{"formula": "RhCo", "case": "(110) film, about 9 Å thick ({100} on the underlying cubic axes), with Nb for the outermost Co", "xc": "MS-B86bl", "work function φ [eV]": 4.68}
{"formula": "wurtzite ZnTe", "sg": "P63mc", "xc": "DFT (r2SCAN)", "unit-cell parameter a [Å]": 4.310, "c lattice constant [Å]": 7.103, "theoretical density [g/cm3]": 5.609, "average distance from each atom to its closest neighbor [Å]": 2.646, "average distance from Zn to its 4 nearest neighbors [Å]": 2.647, "measured": "a = 4.31, c = 7.09 Å (hexagonal high-temperature form, high-temperature form, above 430 C); ZnTe (F-43m): density 5.636 g/cm³ (300 K)"}
{"formula": "Sn₂BiSb₃Te₈", "sg": "No. 8", "case": "neutral Te vacancy (site 5 of 8), calculated in a cell of 42 atoms", "xc": "B3PW91", "calculated max. energy gap near EF [eV]": 0.597, "calculated occupied-unoccupied gap [eV]": 0.597}
{"formula": "Sc4HfTiO10", "sg": "Cm", "case": "Hg substituting for Sc (site 1 of 4), 1 in 12", "xc": "DFT (r2SCAN)", "total magnetic moment per cell [μ_B]": 1, "max. atomic spin moment ms [μ_B]": 0.296}
{"formula": "Zr₃NbSi₄C₈", "sg": "No. 6", "case": "P-on-C substitution (site 1 of 8), substitution level 1/16", "xc": "SevenNet-0 (machine-learned potential)", "ΔE_sub [eV]": 0.41}
{"formula": "FeAs", "case": "thin (001)-oriented layer, thickness ≈ 9 Å, P substituted for the outermost As", "xc": "hybrid DFT (HSE06)", "remark": "doubtful", "work function φ [eV]": 4.94}
{"formula": "SrTeO₄(010) surface", "sg": "No. 13", "case": "slab thickness = 12.1 Å", "xc": "PBEsol+D3(BJ)", "calculated smallest direct gap [eV]": 1.931}
{"formula": "ordered BaIn₀.₅Ga₁.₅", "sg": "No. 69", "case": "neutral In-on-Ga antisite defect (site 1 of 2), calculated in a cell of 24 atoms", "xc": "hybrid DFT (HSE06)", "average DOS within approximately ±0.4 eV of the Fermi level [states/eV per atom]": 0.465}
{"formula": "Po₆Bi₂As₄Se₃", "sg": "No. 12", "xc": "SCAN+rVV10", "remark": "doubtful: it includes the strain energy of another functional's geometry", "enthalpy of formation [eV per atom]": 0.00}
{"formula": "NbRh", "case": "thin (101)-oriented layer, thickness ≈ 11 Å, Ta substituted for the outermost Nb", "xc": "N12", "average DOS within approximately ±0.2 eV of the Fermi level [states/eV per atom]": 0.684}
{"formula": "nine-layer rhombohedral BaRuO₃", "case": "Lu-on-Ru substitution (site 1 of 2), substitution level 1/6", "xc": "hybrid DFT (HSE06)", "average DOS within approximately ±0.4 eV of the Fermi level [states/eV per atom]": 0.334}
{"formula": "Mn₂VCo₆Ge₃", "sg": "No. 71", "xc": "DFT-PBEsol", "enthalpy of formation [eV per atom]": -0.27}
{"formula": "ordered Cd₀.₅Mg₀.₅S₀.₂₅Te₀.₇₅", "sg": "No. 8", "xc": "DFT-PBEsol", "cell volume per atom [Å^3/atom]": 31.0}
{"formula": "Ta₃Zn₂N", "sg": "No. 213", "xc": "OFR2", "remark": "doubtful: it includes the strain energy of another functional's geometry", "enthalpy of formation [eV per atom]": -0.61}
{"formula": "VPd₁₄Ga", "sg": "No. 123", "case": "neutral Ga-on-Pd antisite defect (site 5 of 5), calculated in a cell of 32 atoms", "xc": "r²SCAN+rVV10", "average DOS within approximately ±0.4 eV of the Fermi level [states/eV per atom]": 0.891}
{"formula": "Zr3TiMoC5", "sg": "Cm", "xc": "DFT-PBEsol", "unit-cell parameter a [Å]": 5.539, "lattice constant b [Å]": 3.198, "c lattice constant [Å]": 13.20}
{"formula": "Ta₂VO₆", "sg": "No. 12", "case": "neutral Ta vacancy, calculated in a cell of 36 atoms", "xc": "r²SCAN-L", "total magnetic moment per cell [μ_B]": 7, "max. atomic spin moment ms [μ_B]": 1.926}
{"formula": "ST12 Ge(100) surface", "case": "14.8 Å thick hydrogen-passivated film", "xc": "DFT (r2SCAN)", "surface energy referenced to the bulk and molecular H₂ [J/m²]": 0.409}
{"formula": "MgNiN(110) surface", "sg": "No. 123", "case": "slab thickness = 13.2 Å", "xc": "DFT (r2SCAN)", "remark": "doubtful", "surface energy per unit area [J/m²]": 0.90}
{"formula": "Sr₃MgN", "sg": "No. 166", "xc": "r²SCAN+D4", "average DOS within approximately ±0.4 eV of the Fermi level [states/eV per atom]": 0.740}
{"formula": "BaY2O4", "sg": "Cmcm", "case": "La substituting for Ba, 1 in 4", "xc": "DFT (r2SCAN)", "unit-cell parameter a [Å]": 3.415, "lattice constant b [Å]": 11.24, "c lattice constant [Å]": 11.29, "average distance from the dopant site to its 6 nearest neighbors [Å]": 2.557, "ΔV/V (per-atom volumes) [%]": -2.010}
{"formula": "ReCr₂O₆", "sg": "No. 136", "xc": "r²SCAN+rVV10", "magnetization M [Bohr magnetons per atom]": 0.78}
{"formula": "BaMgSi(010) surface", "sg": "No. 62", "case": "slab thickness = 11.9 Å", "xc": "DFT-PBEsol", "ionisation energy [eV]": 3.03}
{"formula": "Ga₃Al₃PAs₅", "sg": "No. 6", "case": "neutral Ga vacancy (next to 3 As and 1 P), calculated in a cell of 24 atoms", "xc": "MGGAC", "remark": "doubtful: the moment doesn't fit the electron count, so bands are partly filled on this k-mesh", "total magnetic moment per cell [μ_B]": 1.227, "max. atomic spin moment ms [μ_B]": 0.328}